DFT results

Q: What does r²SCAN+rVV10 give for the reaction Si-H + H2S → Si-SH + H2 of one molecule with one Si-H bond in amorphous hydrogenated silicon with 10 at.% hydrogen content (simulated as H12Si108) (at one 1.5 Å bond picked as typical, with the attacked Si bonded to 1 H and 3 Si, and the leaving H to 1 Si, in the product) (remark: a learned potential made the glass)?
A: The separation between the Si under attack and the incoming molecule's S is 2.16 Å.